Simulation summary

Si(100)-(2×1), with one NH2 and one H on each dimer, and every NH2 on the same side of the row, band of the scissor of NH2 bonded to Si (4 modes per cell), 1.2 nm² cell
functional: r²SCAN+rVV10
remark: not checked against measurements; this method's intensities are noisy on Si and Ge, and weak ones by twofold or more
IR intensity per cell with the field normal to the surface: 46 km/mol

α-cristobalite SiO2(101) slab bearing 4.9 single silanols (≡Si-OH) per square nanometer of surface, band of the umbrella of CH3 bonded to C (one mode per cell) at the reacting site after the step O-H* + Si(nPr)Cl3 → O-Si(nPr)Cl2* + HCl, 1.6 nm² supercell
functional: PBEsol
remark: not checked against measurements; the product may have lower forms; rough, from few k-points
in-plane IR intensity per cell (x + y): 1.5 km/mol